When La2Pt3GeSi4 (P-4m2) is calculated with DFT (r2SCAN), the density of states at the Fermi level with spin-orbit coupling is 0.28 per eV per atom.
We ran DFT (r2SCAN) on U3Ni3Sn4 (#220) and found that its density of states at the Fermi level with spin-orbit coupling is 1.05 per eV per atom.
We ran DFT (r2SCAN) on HfPd5Cu2 (#139) and found that its density of states at the Fermi level with spin-orbit coupling is 0.16 per eV per atom.
When La6ZnSb15 (Imm2) is calculated with r2SCAN+rVV10, the density of states at the Fermi level with spin-orbit coupling is 0.27 per eV per atom.